With N12, we obtain for CdCl₃ (C2, monoclinic) (remark: doubtful: it relaxed to a cell whose proportions differ from the given one's by over 8%) a formation enthalpy of -0.74 eV/atom.
With MACE-MPA-0 (machine-learned potential), we obtain for LaKSi₂O₆ (Fm3̄m, cubic) a VRH shear modulus G of 144.2 GPa, a VRH Young's modulus of 353.9 GPa, a Poisson's ratio (Hill) of 0.227, a speed of sound (longitudinal, polycrystalline) of 8.644 km/s, a vt (polycrystal) of 5.138 km/s and a Debye temperature from elastic constants of 785.3 K.
Calculations on CuRuZrSc (P4mm, tetragonal) with DFT-PBEsol yield a product of resistivity and electron mean free path in the ab plane of 9.312 10⁻¹⁶ Ω m², a bulk resistivity × MFP, c direction of 9.520 10⁻¹⁶ Ω m², a Poisson's ratio (Hill) of 0.322, a speed of sound (longitudinal, polycrystalline) of 5.229 km/s, a vt (polycrystal) of 2.681 km/s and a Debye temperature from elastic constants of 350.1 K.
With SCAN0, we obtain for Si₂CN₄ (Aea2, orthorhombic) (+1% biaxial strain in the (001) plane, other dimensions held) a computed band gap of 6.85 eV.
Calculations on LiBeAs (P63mc) with MS-B86bl yield a CBM effective mass of 0.40 m0.
Calculations on In₂ScN₃ (P3̄m1, trigonal) (-1.5% biaxial strain in the (0001) plane) with SevenNet-0 (machine-learned potential) yield an energy difference ΔE with respect to the unstrained lattice of 5.997 meV per atom and a mean in-plane normal stress in the tension-positive convention of -5.180 GPa.
Calculations on ordered PbGe₀.₂₅Sn₀.₇₅ (P2, monoclinic) with PET-OMat-S (machine-learned potential) yield a formation enthalpy of 0.19 eV/atom.
With rVV10, we obtain for SnZrSeTe₃ (P3m1, trigonal) a formation enthalpy of -0.42 eV/atom.
Calculations on Au₂AgK₃Cl₆ (C2/m, monoclinic) with DFT-PBEsol yield a computed band gap of 3.52 eV.
Calculations on Cu2GeS2Se (Imm2) with PET-MAD-S 1.6 (machine-learned potential) yield a VRH shear modulus G of 29.28 GPa, a VRH Young's modulus of 77.16 GPa, a Poisson's ratio (Hill) of 0.318, a speed of sound (longitudinal, polycrystalline) of 4.730 km/s, a vt (polycrystal) of 2.445 km/s and a Debye temperature from elastic constants of 303.4 K.
With rVV10, we obtain for As₄Se₃SCl₄ (Cm, monoclinic) a computed band gap of 1.02 eV.
With PET-OMat-S (machine-learned potential), we obtain for RuIr₃ (Pm3̄m, cubic) a lowest zone-centre optic mode frequency (negative when imaginary) of 127.0 1/cm.